Calculated properties

TS of the protolysis ZrCl4(g) + CH3SH(g) → Zr(CH3S)Cl3(g) + HCl(g), S = 0 pathway by ωB97X-D3(BJ) → magnitude of the imaginary frequency 161 cm-1, total Hirshfeld charge on the first reactant's atoms -0.07 e
gas-phase oxidative-addition TS for Ir(CH2CHCH2)(CO)2 + SiH4 → IrH(CH2CHCH2)(SiH3)(CO)2, S = 0 pathway by ωB97X-D3(BJ) → magnitude of the imaginary frequency 137 cm-1, total Hirshfeld charge on the first reactant's atoms 0.03 e
transition structure for gas-phase silyl-group transfer between NiCl2 and Si2Cl6 to form Ni(SiCl3)Cl and SiCl4, S = 0 pathway by ωB97X-D3(BJ) (remark: spin-contaminated) → magnitude of the imaginary frequency 121 cm-1, Ni-Si distance (additional bond between the two reactants) 2.36 Å, Ni-Si Mayer bond order (additional bond between the two reactants) 0.45, Ni-Cl distance (additional bond between the two reactants) 2.60 Å, total Hirshfeld charge on the first reactant's atoms -0.33 e, magnitude of the net spin population on the first reactant's atoms 0.09
TS of the protolysis MoOCl3I(g) + HI(g) → MoOCl2I2(g) + HCl(g), S = 0 pathway by ωB97X-D3(BJ) → magnitude of the imaginary frequency 343 cm-1, total Hirshfeld charge on the first reactant's atoms -0.11 e
transition state in the aqueous cleavage of the Ti-O bond of Ti(OH)3-OSi(OH)3 (a cluster model of a silicate of Ti) by acid hydrolysis with H3O⁺, 3 further explicit waters, etchant at 1 mol/L, hydrolysis; at this point: Ti-O breaks by B3LYP-D4/C-PCM → magnitude of the imaginary frequency 69 cm-1
the first transition state in the aqueous cleavage of the Hf-O bond of Hf(OH)3-OSi(OH)3 (a cluster model of a silicate of Hf) by H3PO4, 3 further explicit waters, etchant at 1 mol/L, a path on which the metal first binds the new group; at this point: Hf-O forms by B3LYP-D4/C-PCM → magnitude of the imaginary frequency 112 cm-1
TS of the protolysis Ti(NH2)Br3(g) + NH3(g) → Ti(NH2)2Br2(g) + HBr(g), S = 0 pathway by ωB97X-D3(BJ) → magnitude of the imaginary frequency 541 cm-1, total Hirshfeld charge on the first reactant's atoms -0.11 e
gas-phase oxidative-addition TS for MoI4 + N2H4 → Mo(NH2)2I4, step 1 of 2 along the triplet reaction coordinate by ωB97X-D3(BJ) → magnitude of the imaginary frequency 142 cm-1, total Hirshfeld charge on the first reactant's atoms -0.29 e, net spin population on the first reactant's atoms 1.93
the transition state of the gas-phase protolysis W(CH3)4(NH2)2 + NH3 → W(CH3)3(NH2)3 + CH4, singlet path by ωB97X-D3(BJ) → magnitude of the imaginary frequency 1447 cm-1, W-H distance (additional bond between the two reactants) 2.06 Å, W-H Mayer bond order (additional bond between the two reactants) 0.14, total Hirshfeld charge on the first reactant's atoms -0.01 e
TS for the homogeneous vapor-phase exchange of ligands that converts HfHF3 and SiH4 into HfH2F2 and SiH3F, S = 0 pathway by ωB97X-D3(BJ) → magnitude of the imaginary frequency 203 cm-1, Hf-Si distance (additional bond between the two reactants) 2.78 Å, Hf-Si Mayer bond order (additional bond between the two reactants) 0.30, Hf-H distance (additional bond between the two reactants) 2.39 Å, Hf-H Mayer bond order (additional bond between the two reactants) 0.14, total Hirshfeld charge on the first reactant's atoms -0.07 e
TS of the protolysis SiF4(g) + (CH3)3CNH2(g) → SiF3NHC(CH3)3(g) + HF(g), S = 0 pathway by ωB97X-D3(BJ) → magnitude of the imaginary frequency 675 cm-1, total Hirshfeld charge on the first reactant's atoms -0.27 e
transition state of the gas-phase abstraction TiCpCl3 + SiCl3 → TiCpCl2 + SiCl4, doublet PES by ωB97X-D3(BJ) → magnitude of the imaginary frequency 34 cm-1, Ti-Si distance (additional bond between the two reactants) 3.28 Å, Ti-Si Mayer bond order (additional bond between the two reactants) 0.20, total Hirshfeld charge on the first reactant's atoms 0.02 e, net spin population on the first reactant's atoms 0.27
fifth transition state in the aqueous cleavage of the Hf-N bond of Hf(NH2)3-NHHf(NH2)3 (a cluster model of a nitrogen-rich nitride of Hf) by H3PO4, 3 further explicit waters, etchant at 1 mol/L, a path on which the metal first binds the new group; at this point: Hf-N breaks by B3LYP-D4/C-PCM → magnitude of the imaginary frequency 49 cm-1
the transition state of the gas-phase protolysis Ga(CH3)3 + CH3CH(CH3)OH → Ga(CH3CH(CH3)O)(CH3)2 + CH4, singlet path by ωB97X-D3(BJ) → magnitude of the imaginary frequency 1385 cm-1, Ga-H distance (additional bond between the two reactants) 1.86 Å, Ga-H Mayer bond order (additional bond between the two reactants) 0.12, total Hirshfeld charge on the first reactant's atoms 0.04 e
transition state of the gas-phase reaction Hf(CH3O)(MeCp)2(CH3) + HOSiH2OSiH2OH → Hf(OSiH2OSiH2OH)(CH3O)(MeCp)2 + CH4, singlet path; path: direct proton transfer from the second OH; second reactant: a molecular model of a pair of neighbouring silanols; surface modeled: silica by ωB97X-D3(BJ) → magnitude of the imaginary frequency 558 cm-1, Hf-O distance (additional bond between the two reactants) 2.25 Å, Hf-O Mayer bond order (additional bond between the two reactants) 0.43, Hf-H distance (additional bond between the two reactants) 2.23 Å, Hf-H Mayer bond order (additional bond between the two reactants) 0.16, total Hirshfeld charge on the first reactant's atoms 0.17 e
transition state of the gas-phase abstraction Ni(tmeda)Cl2 + Cl → Ni(CH3N(CH2)CH2CH2N(CH3)CH3)Cl2 + HCl, doublet path; tmeda: tetramethylethylenediamine by ωB97X-D3(BJ) (remark: spin-contaminated) → magnitude of the imaginary frequency 978 cm-1, total Hirshfeld charge on the first reactant's atoms 0.14 e, net spin population on the first reactant's atoms 0.66
TS for the homogeneous vapor-phase exchange of ligands that converts ZrH2Cl2 and SiH4 into ZrH3Cl and SiH3Cl, S = 0 pathway by ωB97X-D3(BJ) → magnitude of the imaginary frequency 242 cm-1, Zr-Si distance (additional bond between the two reactants) 2.78 Å, Zr-Si Mayer bond order (additional bond between the two reactants) 0.35, Zr-H distance (additional bond between the two reactants) 2.26 Å, Zr-H Mayer bond order (additional bond between the two reactants) 0.18, total Hirshfeld charge on the first reactant's atoms -0.06 e
transition structure for gas-phase silyl-group transfer between ZrF4 and SiHCl3 to form Zr(SiCl3)F3 and HF, singlet channel, step 1 out of 2 by ωB97X-D3(BJ) → magnitude of the imaginary frequency 381 cm-1, Zr-Cl distance (additional bond between the two reactants) 2.72 Å, total Hirshfeld charge on the first reactant's atoms -0.14 e
gas-phase oxidative-addition TS for Pt(PF3)3 + CH4 → PtH(CH3)(PF3)3, S = 0 pathway by ωB97X-D3(BJ) → magnitude of the imaginary frequency 774 cm-1, total Hirshfeld charge on the first reactant's atoms 0.08 e
gas-phase oxidative-addition TS for RuCl4 + N2H4 → Ru(NH2)2Cl4, step 2 of 2 along the triplet reaction coordinate by ωB97X-D3(BJ) (remark: spin-contaminated) → magnitude of the imaginary frequency 401 cm-1, Cl-N distance (additional bond between the two reactants) 4.02 Å, Cl-N Mayer bond order (additional bond between the two reactants) 0.13, total Hirshfeld charge on the first reactant's atoms -0.37 e, net spin population on the first reactant's atoms 1.61
transition structure for gas-phase silyl-group transfer between CoCl2 and Si2H6 to form Co(SiH3)Cl and SiH3Cl, S = 3/2 by ωB97X-D3(BJ) → magnitude of the imaginary frequency 254 cm-1, Co-Si distance (additional bond between the two reactants) 2.34 Å, Co-Si Mayer bond order (additional bond between the two reactants) 0.52, Co-H distance (additional bond between the two reactants) 1.85 Å, Co-H Mayer bond order (additional bond between the two reactants) 0.26, total Hirshfeld charge on the first reactant's atoms -0.11 e
TS for the homogeneous vapor-phase exchange of ligands that converts Ga(CH3)3 and GeH4 into GaH(CH3)2 and GeH3CH3, S = 0 pathway by ωB97X-D3(BJ) → magnitude of the imaginary frequency 384 cm-1, Ga-Ge distance (additional bond between the two reactants) 2.70 Å, Ga-Ge Mayer bond order (additional bond between the two reactants) 0.30, total Hirshfeld charge on the first reactant's atoms -0.02 e
transition state of the gas-phase oxygen transfer Ru(cymene) + N2O → RuO(cymene) + N2, triplet path, step 2 of 2; cymene: p-cymene by ωB97X-D3(BJ) → magnitude of the imaginary frequency 621 cm-1, Ru-N distance (additional bond between the two reactants) 2.23 Å, Ru-N Mayer bond order (additional bond between the two reactants) 0.39, total Hirshfeld charge on the first reactant's atoms 0.37 e, net spin population on the first reactant's atoms 1.03
TS for the homogeneous vapor-phase exchange of ligands that converts Ti(CH3)Cl3 and Al(C2H5)3 into Ti(C2H5)Cl3 and Al(C2H5)2(CH3), singlet channel, step 1 out of 2 by ωB97X-D3(BJ) → magnitude of the imaginary frequency 76 cm-1, total Hirshfeld charge on the first reactant's atoms 0.05 e